Computed values

- reaction Si<sub>2</sub>H<sub>6</sub>* → SiH<sub>3</sub>SiH<sub>2</sub>* + H* on Si-terminated tetragonal MoSi<sub>2</sub>(112) precovered with 1.8 C<sub>6</sub>H<sub>6</sub> per nm², cell cross-section 1.65 nm^2: RPBE//rev-vdW-DF2 (remark: not checked against measurements; an adsorbed state may be short-lived) Δ<sub>r</sub>E for separately adsorbed species -0.65 eV